Simulation summary

When GaIrTiCa (F-43m, no. 216) is calculated with DFT-HSE06, the heat of formation is -0.49 eV/atom.

When Al2Zn2N2SO (Pm, no. 6) is calculated with DFT-HSE06 (remark: doubtful: it includes the strain energy of another functional's geometry), the heat of formation is -1.18 eV/atom.

When Zr2Se3 (R-3, no. 148) is calculated with MS-B86bl (remark: doubtful: it includes the strain energy of another functional's geometry), the heat of formation is -1.35 eV/atom.

When Zr3Zn4Si2 (P-62m) is calculated with DFT-PBEsol, the heat of formation is -0.53 eV/atom.

We ran PET-OMAD-S (machine-learned potential) on Pt4Nb3 (I4/mmm, no. 139) and found that its heat of formation is -0.60 eV/atom.

We ran MACE-MPA-0 (machine-learned potential) on Pd4Co3Fe3 (P3m1, no. 156) and found that its heat of formation is 0.06 eV/atom.

We ran r²SCAN+D3(BJ) on C2H4P4 (Cc) and found that its heat of formation is 0.11 eV/atom.

When Sn2Cd2S3Te (Cm, no. 8) is calculated with DFT (LDA) (remark: doubtful: it includes the strain energy of another functional's geometry), the heat of formation is -0.56 eV/atom.

When MoW3O12 (Cm, no. 8) is calculated with DFT-PBEsol, the heat of formation is -2.16 eV/atom.

When GaInAu6Sc8 (C2/m, no. 12) is calculated with PET-OMAD-S (machine-learned potential), the heat of formation is -0.77 eV/atom.

We ran rSCAN on AsSO (I4/mmm) (remark: doubtful: it includes the strain energy of another functional's geometry) and found that its heat of formation is -0.37 eV/atom.

When Pt12WMg3 (P4/mmm, no. 123) is calculated with DFT-r2SCAN, the heat of formation is -0.56 eV/atom.